Computed values

PET-MAD-S 1.6+D3(BJ) (machine-learned potential) gives Bi2Te2O7 [C2/m, monoclinic] (-1% axial strain in the [100] direction) a mean atomic volume of 16.1 A^3/atom.
MACE-MPA-0 (machine-learned potential) predicts that ScAu2Zn [P4/mmm, tetragonal] has a mean atomic volume of 17.7 A^3/atom.
CAM-B3LYP predicts that K3Lu3Se4S2 [C2/m] has a mean atomic volume of 27.7 A^3/atom.
DFT-PBEsol gives GeSi5 [Imm2, orthorhombic] (+2% axial strain in the [001] direction) a mean atomic volume of 20.6 A^3/atom.
revTPSS gives Ti2Rh [I4/mmm] a mean atomic volume of 14.9 A^3/atom.
DFT-r2SCAN gives Li3Te2 [P-3m1, trigonal] a mean atomic volume of 23.7 A^3/atom.
r2SCAN+D3(BJ) gives VBrCl [P3m1, trigonal] (remark: not the ground state) a mean atomic volume of 23.5 A^3/atom.
BEEF-vdW predicts that Sn3PbSi2 [Imm2, orthorhombic] has a mean atomic volume of 32.4 A^3/atom.